compound  system  functional  remark  result
P42/nmc tetragonal Hf₀.₅Zr₀.₅O₂:(Al,F), Al on 6.25% of cation sites, F on 3.12% of anion sites  no applied stress, one SQS realization with cell contents Hf₁₅Zr₁₅Al₂O₆₂F₂  HSE06 hybrid DFT  the same calculation in r2SCAN+rVV10 missed its lab check; the tetragonal cell is distorted, and is tetragonal only on average  mean static permittivity (at fixed strain) 43.8; lowest principal static permittivity (at fixed strain) 18.6; middle principal static permittivity (at fixed strain) 51.1; highest principal static permittivity (at fixed strain) 61.6
P-site-doped AlP (F-43m) with 7.6×10²⁰ Se atoms per cm³ (3.12% of that sublattice)  periodic dopants in the neutral charge state, lattice vectors of the r2SCAN-relaxed undoped host, spin-orbit effects omitted  TASK on r2SCAN geometries  the same calculation in HSE06 missed its lab check  calculated change in the band gap on doping (between the host-like band edges) -0.017 eV
α-Ga2O3 (R-3c) with Ce on 1.56% of the Ga sites (6.5×10²⁰ cm⁻³)  periodic array of neutral dopants, at the undoped r2SCAN lattice, site symmetry 3  r2SCAN meta-GGA  not checked against measurements  mean nearest-neighbor distance of Ce 2.312 Å; shortest nearest-neighbor distance of Ce 2.168 Å; longest nearest-neighbor distance of Ce 2.455 Å; displacement of Ce from the lattice site 0.43 Å; magnetic moment per dopant 0.88 μB; mean nearest-neighbor distance of the replaced atom in the undoped host 1.999 Å
amorphous InGaZnO₄ with a surface OH density of 6.9 nm⁻²  band of the O-H stretch of OH bonded to Ga and In (one mode per cell) at the reacting site after the step O-H* + O-SiH2(NHtBu)* → (O)2SiH2* + tBuNH2 (earlier: SiH2(NHtBu)2 binds at O-H and loses NHtBu as tBuNH2), 1.2 nm² per periodic cell  r2SCAN+rVV10  not checked against measurements; one small patch, and a learned potential made the glass; the product may have lower forms  infrared intensity (per cell, field normal to the surface) 4.6 km/mol